Relaxed structures from a DFT study of C on Al's site in Ga3AlAs4 (P-43m)

They can include metastable forms and reference structures, such as a clean host or a free molecule. Learned potentials proposed many of the starting structures, and made any amorphous part.

A periodic cell (Al5As24CGa18, charge -2, net moment 1 μB), relaxed in HSE06 with forces of up to 0.17 eV/Å left:
48
Lattice="-5.6712 -5.6712 5.6712 -5.6712 5.6712 5.6712 -5.6712 0 -11.3425" pbc="T T T"
Ga -8.37 -0.043 -8.596
As -9.844 -1.416 -7.089
As -7.167 1.523 -7.077
Al -11.343 -0.035 -5.664
Al -5.723 0.056 -5.7
Ga -8.569 -2.89 -5.555
Ga -8.67 2.931 -5.618
As -10.077 -4.361 -4.348
As -7.079 -1.404 -4.26
As -12.772 -1.418 -4.176
As -9.989 1.411 -4.202
Ga -2.825 -0.007 -2.85
Ga -11.455 2.937 -2.874
Ga -11.258 -2.872 -2.842
Ga -5.677 -2.834 -2.828
Ga -8.514 0 -2.834
Ga -5.678 2.834 -2.83
As -9.927 -1.394 -1.381
As -4.244 -1.426 -1.428
As -12.793 1.429 -1.374
As -7.092 1.403 -1.399
As -9.952 4.295 -1.43
Ga -8.494 -2.838 0.004
Al -11.385 -0.001 0.023
Al -5.666 -0.037 0.013
Ga -8.54 2.854 -0.029
As -9.937 -4.246 1.398
As -9.929 1.407 1.425
As -4.239 1.367 1.421
As -7.092 4.238 1.389
As -7.059 -1.473 1.465
As -12.804 -1.397 1.465
Ga -8.501 -0.032 2.849
Ga -14.25 0.113 2.808
Ga -5.675 2.817 2.813
Ga -5.588 -2.894 2.895
As -6.944 -4.486 4.274
As -9.852 -1.507 4.29
As -12.731 1.393 4.278
As -7.082 1.395 4.251
As -4.556 4.395 4.301
C -6.327 5.095 4.857
Ga -8.376 -2.962 5.724
Al -11.283 -0.036 5.681
Ga -8.404 2.923 5.679
As -6.843 4.484 6.749
As -9.868 1.442 7.048
Ga -8.58 0.025 8.578

A periodic cell (Al5As24CGa18, charge +1), relaxed in DD-RSH-CAM:
48
Lattice="-5.6712 -5.6712 5.6712 -5.6712 5.6712 5.6712 -5.6712 0 -11.3425" pbc="T T T"
Ga -8.441 0.079 -8.556
As -7.129 1.476 -7.038
Ga -8.575 -2.895 -5.735
Al -5.711 0.004 -5.627
Ga -8.578 2.921 -5.615
As -10.131 -4.449 -4.461
As -7.146 -1.481 -4.272
As -9.923 1.4 -4.253
As -12.803 -1.382 -4.209
As -4.224 1.387 -4.205
Ga -11.4 -2.897 -2.898
Ga -11.285 2.928 -2.917
Ga -8.499 -0.027 -2.827
Ga -2.782 -0.042 -2.768
Ga -5.661 2.817 -2.822
As -9.929 -1.491 -1.47
As -12.73 1.484 -1.489
As -4.292 -1.399 -1.401
As -7.085 1.393 -1.393
As -9.945 4.287 -1.391
As -15.802 -1.189 -1.209
Al -11.33 -0.001 -0.079
Ga -8.507 -2.874 -0.002
Ga -8.507 2.836 -0.001
Al -5.686 -0.003 0.076
As -1.212 -1.186 1.205
As -12.722 -1.399 1.399
As -9.931 1.394 1.392
As -7.071 4.288 1.391
As -7.085 -1.493 1.471
As -4.286 1.483 1.484
Ga -14.234 -0.045 2.766
Ga -8.516 -0.027 2.825
Ga -11.354 2.818 2.819
Ga -5.617 -2.9 2.898
Ga -5.728 2.926 2.913
As -4.214 -1.38 4.205
As -12.791 1.388 4.2
As -9.873 -1.477 4.27
As -7.09 1.399 4.25
As -6.886 -4.45 4.463
Al -11.307 0.007 5.626
Ga -8.437 2.92 5.61
C -5.675 -5.652 5.674
Ga -8.444 -2.894 5.731
Al -5.672 -0.001 5.67
As -9.883 1.477 7.037
Ga -8.574 0.075 8.553

A periodic cell (Al5As24CGa18, net moment 1 μB), relaxed in DD-RSH-CAM:
48
Lattice="-5.6712 -5.6712 5.6712 -5.6712 5.6712 5.6712 -5.6712 0 -11.3425" pbc="T T T"
Ga -8.439 0.04 -8.57
As -7.121 1.456 -7.058
Ga -8.576 -2.9 -5.7
Ga -8.572 2.912 -5.653
Al -5.701 0.011 -5.642
As -10.105 -4.421 -4.426
As -7.13 -1.461 -4.272
As -9.924 1.408 -4.261
As -4.228 1.397 -4.221
Ga -11.371 -2.9 -2.9
Ga -11.31 2.918 -2.909
Ga -5.681 -2.84 -2.841
Ga -8.505 -0.017 -2.834
Ga -2.776 -0.009 -2.768
As -9.937 -1.464 -1.46
As -12.739 1.471 -1.471
As -4.276 -1.399 -1.405
As -7.082 1.402 -1.403
As -9.939 4.286 -1.4
Al -11.34 0.005 -0.057
Ga -8.508 -2.849 -0.001
C -0.011 -0.001 0.004
Ga -8.508 2.841 -0.001
Al -5.678 0 0.056
As -1.235 -1.234 1.231
As -12.741 -1.398 1.403
As -9.933 1.402 1.401
As -7.075 4.286 1.398
As -7.078 -1.47 1.465
As -4.277 1.466 1.465
Ga -11.334 -2.839 2.838
Ga -14.242 -0.006 2.765
Ga -8.511 -0.017 2.832
Ga -5.641 -2.906 2.903
Ga -5.699 2.916 2.902
As -4.217 -1.393 4.214
As -12.788 1.398 4.217
As -9.887 -1.458 4.271
As -7.086 1.407 4.255
As -6.917 -4.427 4.432
As -4.44 4.434 4.434
Al -11.315 0.014 5.641
Ga -8.442 2.91 5.641
Ga -8.444 -2.9 5.697
Al -5.672 -0.01 5.67
As -7.125 -1.396 7.123
As -9.889 1.456 7.056
Ga -8.574 0.034 8.566

A periodic cell (Al5As24CGa18, charge -1), relaxed in DD-RSH-CAM:
48
Lattice="-5.6712 -5.6712 5.6712 -5.6712 5.6712 5.6712 -5.6712 0 -11.3425" pbc="T T T"
Ga -8.401 0.034 -8.58
As -9.84 -1.412 -7.103
As -7.119 1.529 -7.079
Al -5.707 0.053 -5.685
Ga -8.54 -2.862 -5.567
Ga -8.61 2.937 -5.635
As -10.055 -4.343 -4.377
As -7.064 -1.394 -4.252
As -9.937 1.395 -4.258
As -12.773 -1.415 -4.18
Ga -11.231 -2.855 -2.864
Ga -11.314 2.942 -2.934
Ga -5.664 -2.83 -2.83
Ga -8.49 0.002 -2.822
Ga -2.819 -0.004 -2.823
Ga -14.256 0.023 -2.736
As -12.762 1.516 -1.453
As -9.907 -1.394 -1.385
As -4.254 -1.419 -1.412
As -7.077 1.414 -1.393
As -9.929 4.326 -1.439
Ga -8.48 -2.835 0.021
Al -11.366 0.043 -0.036
Al -5.673 -0.04 0.033
Ga -8.542 2.849 -0.024
As -9.928 -4.249 1.412
As -12.78 -1.352 1.427
As -9.932 1.403 1.414
As -4.266 1.396 1.429
As -7.102 4.244 1.396
As -7.046 -1.49 1.5
Ga -11.347 -2.822 2.825
Ga -8.509 -0.037 2.84
Ga -14.228 0.144 2.788
Ga -5.692 2.842 2.843
Ga -5.603 -2.942 2.953
As -7.097 1.39 4.248
As -9.863 -1.496 4.289
As -12.726 1.409 4.272
As -6.945 -4.547 4.394
As -4.561 4.384 4.384
C -6.289 5.06 5.059
Ga -8.401 -2.943 5.73
Al -11.314 -0.047 5.671
Al -5.682 -0.032 5.657
Ga -8.486 2.842 5.667
As -6.953 4.392 6.793
As -9.919 1.392 7.075

A periodic cell (Al5As24CGa18, charge -3), relaxed in DD-RSH-CAM with forces of up to 0.13 eV/Å left:
48
Lattice="-5.6712 -5.6712 5.6712 -5.6712 5.6712 5.6712 -5.6712 0 -11.3425" pbc="T T T"
As -7.062 1.465 -7.138
Al -5.637 0.088 -5.662
Ga -8.523 2.823 -5.657
Ga -8.589 -2.78 -5.613
As -10.072 -4.289 -4.403
As -7.061 -1.36 -4.273
As -9.921 1.38 -4.241
Ga -11.29 -2.786 -2.922
Ga -5.673 -2.793 -2.824
Ga -8.487 0.004 -2.81
Ga -11.318 2.836 -2.835
Ga -2.629 0.079 -2.64
As -7.101 -4.221 -1.405
As -9.95 -1.373 -1.393
As -4.217 -1.416 -1.418
As -12.838 1.478 -1.419
As -7.063 1.453 -1.424
As -9.917 4.327 -1.439
Ga -8.506 -2.783 0.029
Al -5.607 0.034 -0.009
Al -11.4 0.06 -0.026
Ga -8.515 2.88 -0.016
As -4.105 1.515 1.213
As -12.804 -1.351 1.415
As -7.048 -1.361 1.392
As -9.962 1.452 1.391
As -7.093 4.254 1.432
As -9.853 -4.251 1.489
Ga -2.724 0.038 2.626
Ga -5.639 2.713 2.729
Ga -11.33 -2.772 2.812
Ga -8.546 -0.012 2.789
Ga -14.253 0.171 2.762
Ga -6.06 -2.816 3.225
As -4.207 -1.361 4.163
As -7.119 1.383 4.228
As -9.963 -1.357 4.273
As -4.5 4.121 4.383
As -6.624 -4.841 4.731
C -6.125 4.692 5.234
Ga -8.13 -2.814 5.274
Al -11.357 0.037 5.721
Al -5.688 -0.029 5.659
Ga -8.603 2.713 5.717
As -6.955 4.122 6.865
As -7.193 -1.363 7.128
As -10.134 1.509 7.235
Ga -8.725 0.028 8.607

A periodic cell (Al5As24CGa18, charge -2, net moment 1 μB), relaxed in DD-RSH-CAM with forces of up to 0.13 eV/Å left:
48
Lattice="-5.6712 -5.6712 5.6712 -5.6712 5.6712 5.6712 -5.6712 0 -11.3425" pbc="T T T"
Ga -8.362 -0.049 -8.595
As -9.843 -1.411 -7.088
As -7.169 1.527 -7.076
Al -11.343 -0.036 -5.664
Al -5.726 0.059 -5.703
Ga -8.573 -2.893 -5.555
Ga -8.675 2.936 -5.618
As -10.092 -4.373 -4.365
As -7.078 -1.401 -4.266
As -12.771 -1.415 -4.178
As -9.998 1.414 -4.203
Ga -11.462 2.942 -2.873
Ga -11.257 -2.876 -2.847
Ga -5.678 -2.832 -2.828
Ga -8.516 0 -2.836
Ga -2.821 -0.004 -2.846
Ga -5.678 2.834 -2.831
As -9.93 -1.394 -1.381
As -4.245 -1.424 -1.423
As -12.789 1.429 -1.372
As -7.09 1.4 -1.398
As -9.957 4.301 -1.431
Ga -8.492 -2.839 0.003
Al -11.385 -0.002 0.022
Al -5.666 -0.036 0.014
Ga -8.543 2.855 -0.032
As -9.937 -4.251 1.396
As -9.931 1.404 1.423
As -4.237 1.362 1.422
As -7.089 4.239 1.386
As -7.055 -1.47 1.462
As -12.802 -1.395 1.462
Ga -8.502 -0.033 2.85
Ga -14.256 0.117 2.8
Ga -5.671 2.818 2.815
Ga -5.588 -2.893 2.898
As -6.931 -4.489 4.284
As -9.851 -1.509 4.296
As -12.73 1.386 4.278
As -7.08 1.392 4.255
As -4.558 4.403 4.31
C -6.33 5.09 4.862
Ga -8.37 -2.966 5.724
Al -11.282 -0.037 5.68
Ga -8.4 2.924 5.685
As -6.832 4.488 6.752
As -9.869 1.441 7.046
Ga -8.58 0.023 8.58
